DFT results

Crystal; Case; Functional; Remark; Infrared band strength per cell for out-of-plane polarisation [km/mol]
hydroxylated (101) face of α-cristobalite SiO2 with 4.9 OH nm⁻² present as single silanols; band of the Ru-C stretch of CH bonded to two C and Ru (one mode per cell) at the reacting site after the step O-H* + RuCp2 → O-Ru(C5H5)* + CpH, 1.6 nm² cell; rev-vdW-DF2; "not checked against measurements; the product may have lower forms; less sure, as it couples to atoms that were held"; 0.2
clean Si(001)-2×1; band of the antisymmetric Si-H stretch of SiH2 bonded to Si (one mode per cell) at the reacting site after the step Si2H6(g) → Si2H5* + H* (at the two atoms of one dimer (bare Si and bare Si)), 2.4 nm² cell; rev-vdW-DF2; "not checked against measurements; the product may have lower forms"; 43